TiTaAl4 (Amm2) (-3% uniaxial strain along [010]) was studied in DFT (r2SCAN), where its mean density of states in a window of roughly ±0.2 eV centred on E$_{F}$ equals 0.393 states/eV per atom.
Mg$_{3}$CuO$_{4}$ (Pm$\bar{3}$m, no. 221) (-1% biaxial strain in the (001) plane) was studied in DFT-PBEsol, where its mean density of states in a window of roughly ±0.2 eV centred on E$_{F}$ equals 0.169 states/eV per atom, its elastic strain energy equals 2.195 meV/atom and its avg. in-plane stress (+ = tension) equals -3.429 GPa.
Within DFT-PBE, dicobalt phosphide (Fm$\bar{3}$m, no. 225) (+1.5% biaxial strain in the (001) plane) is found to have a mean density of states in a window of roughly ±0.2 eV centred on E$_{F}$ of 0.530 states/eV per atom and an avg. Fermi velocity v$_{F}$ of 4.825 10⁵ m/s.
Within DFT (r2SCAN), CoNiSi$_{2}$ (Pmm2, no. 25) (+3% shear strain between [001] and [010]) is found to have a mean density of states in a window of roughly ±0.2 eV centred on E$_{F}$ of 0.246 states/eV per atom, an avg. Fermi velocity v$_{F}$ of 5.160 10⁵ m/s, a spin polarisation in the vicinity of the Fermi level of -30.27 % and a maximum local spin moment of 0.555 μ_B.
inverse perovskite Ti$_{3}$InC was studied in DFT-PBE, where its mean density of states in a window of roughly ±0.2 eV centred on E$_{F}$ equals 0.699 states/eV per atom.
Within PW91, PtAgCu2 (P2) (on the lattice of NiAgCu2) is found to have a mean density of states in a window of roughly ±0.2 eV centred on E$_{F}$ of 0.338 states/eV per atom.
B1 scandium monosulphide was studied in DFT (LDA), where its mean density of states in a window of roughly ±0.2 eV centred on E$_{F}$ equals 0.479 states/eV per atom and its avg. Fermi velocity v$_{F}$ equals 7.839 10⁵ m/s.
hcp yttrium was studied in DFT-PBEsol, where its mean density of states in a window of roughly ±0.2 eV centred on E$_{F}$ equals 1.943 states/eV per atom and its avg. Fermi velocity v$_{F}$ equals 2.592 10⁵ m/s.